DFT results

Calculations on indium replacing nickel in Ni2Si [Pnma] (lowest-energy inequivalent site, rich limits bounded by the elemental phases or spontaneous vacancy formation, competing compounds not considered) with RPBE on r2SCAN geometries (remark: not checked against measurements) yield a defect formation energy of dissolved In, Ni-rich chemical potentials, bulk In reference of 2.96 eV and a defect formation energy of dissolved In, Si-rich chemical potentials, bulk In reference of 2.19 eV.
Calculations on N at a vacancy trap on the Nb sublattice of NbAl3 [I4/mmm] (N neighboring 5 Al, incl. Nb vacancy formation, μ_N from NH3 with H2 as product, μ_Nb from pure Nb) with DFT-r2SCAN (remark: not checked against measurements) yield a solution energy E_sol excluding zero-point energy of 3.14 eV and an E_sol (with ZPE) of 2.71 eV.
With r2SCAN+rVV10 on r2SCAN geometries, we obtain for interstitially incorporated Ga in amorphous Ga2O3 (q = +3, E_F = E_g/2 above the VBM, average of the lowest-energy sites of all cells) (remark: not checked against measurements; a learned potential made the glass) an E_sol (ref. bulk Ga) of -3.06 eV and a dissolution energy with respect to a free Ga atom of -6.09 eV.
Calculations on Cr on Ni's site in Ni2Al3 [P-3m1] (rich limits set by the pure elements or spontaneous vacancies, ignoring other compounds) with RPBE on r2SCAN geometries (remark: not checked against measurements) yield a defect formation energy of dissolved Cr, Ni-rich chemical potentials, bulk Cr reference of 2.32 eV and a defect formation energy of dissolved Cr, Al-rich chemical potentials, bulk Cr reference of 0.83 eV.
Calculations on one NH3 molecule in GeSe2 in non-crystalline form (deepest energy well in a single cell, centered 3.22 Å from the closest atom of the undisturbed matrix, with a closest contact of 2.15 Å between N and Ge) with rev-vdW-DF2 on r2SCAN+rVV10 geometries (remark: not checked against measurements; a learned potential made the glass; bonds of the glass change) yield a solution energy E_sol (gas-phase reference, negative = bound) of -0.80 eV.
Calculations on an extra W atom in amorphous Si2N2O (charge +1, Fermi level at mid-gap, mean over cells' lowest sites) with DFT-r2SCAN (remark: not checked against measurements; a learned potential made the glass; the guest binds to a flaw of the glass in some cells) yield an E_sol (ref. bulk W) of 3.88 eV and a dissolution energy with respect to a free W atom of -4.05 eV.
Calculations on a sodium interstitial in NbN [P-6m2] with DFT-r2SCAN (remark: not checked against measurements; a structure wasn't relaxed in its final electronic state) yield a dissolution energy of Na, referenced to bulk Na of 9.82 eV.
Calculations on one He atom in La2Si2O7 in non-crystalline form (deepest energy well in a single cell, centered 2.96 Å from the closest atom of the undisturbed matrix, with a closest contact of 2.96 Å between He and La) with r2SCAN+rVV10 (remark: not checked against measurements; a learned potential made the glass) yield a solution energy E_sol (gas-phase reference, negative = bound) of -0.05 eV and a change in zero-point energy on dissolution of 0.02 eV.